AgMo6S8 [R-3], (21-31) surface
functional: r2SCAN
remark: perhaps lowered by a distortion
specific surface energy: 0.60 J m-2

RuTeSe [P213], neutral Se vacancy, Se-rich
functional: r2SCAN+rVV10
E_form: 3.68 eV

orthorhombic InNbTeO₅(TeO₃) [Pca2₁, #29]
functional: r2SCAN+rVV10
formation energy from the elements: -1.85 eV/atom

orthorhombic MgAuZn [Pnma, #62]
functional: r2SCAN+rVV10
formation energy from the elements: -0.39 eV/atom

orthorhombic Rh₅Ge₃ [Pbam, #55], (041) face
functional: r2SCAN
specific surface energy: 1.61 J m-2

orthorhombic BaLaAgSe₃ [Cmcm, #63], (001) face
functional: r2SCAN+rVV10
specific surface energy: 0.71 J m-2

triclinic Al₂Si₄O₁₀(O₂) [P1̄, #2]
functional: r2SCAN
r2SCAN high-frequency relative permittivity: 2.41

monoclinic Cs₃BP₂ [C2/c, #15]
functional: HSE06+D3
formation energy from the elements: -0.51 eV/atom

Cs2SeS [P31m]
functional: r2SCAN
formation energy from the elements: -1.13 eV/atom

monoclinic Co₃Ge₅Si [C2/m, #12]
functional: r2SCAN
modulus of elasticity in shear: 57 GPa
E-modulus: 148 GPa

tetragonal Be₂GeSiN₄ [I4̄, #82], (112) face
functional: r2SCAN
remark: may be polar
specific surface energy: 3.11 J m-2

LiBaSb [P63/mmc]
functional: r2SCAN+rVV10
net spin moment: 0.00 μ_B/atom